Calculated properties

According to r2SCAN+rVV10, magnesium- and zirconium-codoped wurtzite AlN, with 8.33% and 8.33% of cation sites occupied, respectively (stress-free, one quasi-random Al40Mg4Zr4N48 cell) (remark: the same calculation in HSE06 missed its lab check) has a theoretical energy gap (counting any defect levels) of 2.93 eV.

According to r²SCAN, InP (F-43m) with O on 1.56% of the P sites (3.1×10²⁰ cm⁻³) (periodic array of neutral dopants, at the undoped r2SCAN+rVV10 lattice, no spin-orbit coupling) (remark: not checked against measurements; its carriers are neither clearly free nor bound) has a ΔE_V on doping (host-core aligned) of -0.026 eV, a valence-band-edge spectral weight after doping of 96 % and an atom-projected weight of O at the valence band edge E_V of 0.4 %.

According to PW6B95-D3(BJ)//ωB97X-D3(BJ), the ligand-exchange pathway from ZrCl4 + AlH(CH3)2 to ZrHCl3 + Al(CH3)2Cl in the gas phase (remark: not checked against measurements) has a 298 K reaction enthalpy of 28.6 kJ/mol.

According to LDA on r2SCAN+rVV10 geometries, a freestanding (112)-oriented tetragonal HfO2 (P42/nmc) thin film with a thickness of 8 cation layers (indexed on a 3.6 × 3.6 × 5.2 Å cell, with 3 × (O added as a peroxide) on each face per 36 Å² cell) (remark: not checked against measurements) has a ΔE_bulk of the parent phase relative to the m-phase (P21/c) of 114.6 meV per cation.

According to r2SCAN + T-matrix and Boltzmann transport, Se incorporated on the O sublattice in beta-gallium(III) oxide (threefold (two octahedral Ga neighbors) O site, neutral, 1e20 defects/cm³, averaged over directions) (remark: this method missed its lab check) has a thermal conductivity (lattice part, 200 K) of 25.6 W m-1 K-1, a thermal conductivity (lattice part, 400 K) of 12.1 W m-1 K-1 and a thermal conductivity (lattice part, 600 K) of 8.05 W m-1 K-1.

According to r2SCAN on r2SCAN+rVV10 geometries, one H2 molecule in amorphous sp²-BN (at one cell's lowest site, centred 2.85 Å from the nearest atom of the undisturbed glass, closest contact H to B 2.69 Å) (remark: not checked against measurements; the glass is a bond-switching model; for the intact gas, which may also react with the glass) has a dissolution energy (referenced to the free gas, negative if favorable) of -0.05 eV.

According to r2SCAN+rVV10, the reaction H(g) → H(surface) on H-adsorbed Si(100) (θ = 6.8 H/nm², clean starting surface: p(2×2), buckled dimers) (1.18 nm² cell) (remark: this method missed its lab check on metals) has an avg. reaction energy, zero to current coverage of -3.41 eV.

According to ωB97M-V//ωB97X-D3(BJ), gaseous RuOI (name: iodooxoruthenium) (remark: not checked against measurements; a ground state's spin is unsure; probably a little low, as the bonds to iodine come out too short) has a vertical electron affinity EA_v of 2.25 eV.

According to RPBE on r2SCAN+rVV10 geometries, one Au atom on free-standing monolayer 1T-PtSe2 with two Se vacancies, one in each face and as close as they can be (remark: not checked against measurements; leaving the opening costs more) has a through-sheet diffusion barrier from where the atom lands of 1.95 eV.

According to rev-vdW-DF2, atomic H overlayer on the Co-Si co-terminated (100) face of CoSi (1.17 nm² cell) has a φ (coverage 0.9 nm⁻²) of 4.83 eV, a mean atoms-in-molecules (Bader) net charge per adsorbate at 0.9 per square nanometre of -0.46 e, a φ (coverage 7.7 nm⁻²) of 4.93 eV, a mean atoms-in-molecules (Bader) net charge per adsorbate at 7.7 per square nanometre of -0.28 e, a φ (coverage 10.2 nm⁻²) of 4.95 eV and a mean atoms-in-molecules (Bader) net charge per adsorbate at 10.2 per square nanometre of -0.25 e.

At the r2SCAN+rVV10 level, aluminum-doped ZrO2, antipolar orthorhombic phase (Pbca), 6.25% of cation sites doped, 1.56% of oxygen sites vacant as compensation (clamped to the polar phase's (111) plane at -2% biaxial strain, in its own lowest orientation, one quasi-random Zr30Al2O63 cell) shows an average Bader charge of Al of 2.59 e, an average Bader charge of Zr of 2.68 e and an average Bader charge of O of -1.36 e.

At the transition-state theory on optB88-vdW//r2SCAN+rVV10 (no better than guessing on published processes) level, the initial uptake of RuO4 after the inhibitor butanethiol (100 Pa; a full layer wherever it stays) on bare TiN(100) versus amorphous Si3N4 with 4.3 NH2 and 4.3 NH per nm² (precursor at 10 Pa) (remark: r2SCAN+rVV10 missed its lab check on sticking probabilities; first steps on ideal surfaces, not a film's selectivity; one patch of a glass that a learned potential made; the slab has a lower form; this approach missed its lab check on selectivity; uptake on TiN(100) is rough) shows a decimal log of the ratio of uptake rates on TiN(100) and on Si3N4 at 150 °C of -4.2 and a decimal log of the ratio of uptake rates on TiN(100) and on Si3N4 at 250 °C of -3.1.